DFT results

LDA run on Ga8As5Sb3 [Pmm2], neutral Ga vacancy (site 3 of 6), 32-atom cell finished: calculated HOMO-LUMO gap = 0.000 eV
vdW-DF2 run on Ta-Ti compound Ta5Ti [No. 187] (remark: doubtful: it includes the strain energy of another functional's geometry) finished: alloy formation energy referenced to the P6/mmm phases of titanium and tantalum = -1.426 meV atom⁻¹
HSE03 run on Ti2TaSi6 (titanium tantalum silicide) [No. 21], (001) surface, d_slab = 6.5 Å finished: calculated VBM–CBM gap = 0.00 eV
r²SCAN run on PtPd2Ni5Ge8 [Pm], Ru substituting for Pd (next to 6 Ge, 2 Ni and 2 Pt), 1 in 4 finished: lattice parameter along the a axis = 5.507 angstrom, b = 6.906 angstrom, cell parameter along the c axis = 6.032 angstrom, average distance from the impurity site to the 10 nearest atoms = 2.671 angstrom, change in cell volume per atom = -0.553 %
PET-OMat-S (machine-learned potential) run on Mn-Pt-Fe-Co compound MnPt4Fe2Co3 [No. 10] finished: Hill shear modulus = 73.55 GPa, E_VRH = 186.7 GPa, highest phonon frequency at q = 0 for the cell used in the calculation = 249.9 cm^-1, excess enthalpy over a mechanical mixture of P4/m MnPt4Co5 and P4/m MnPt4Fe5 = 1.871 meV atom⁻¹, VRH Poisson's ratio = 0.269, isotropic aggregate VP = 4.089 km/s
r²SCAN+rVV10 run on Ni-Au-Cu compound Ni2AuCu8 [No. 12], (001) surface, d_slab = 5.5 Å finished: E_vac − EF = 4.55 eV
r²SCAN+rVV10 run on PtSeTe [No. 156] finished: density of states within about 0.4 eV of the Fermi energy = 0.308 states/eV per atom
MS-B86bl run on V2WMo2 [R-3m] finished: density of states within about 0.2 eV of the Fermi energy = 0.577 states/eV per atom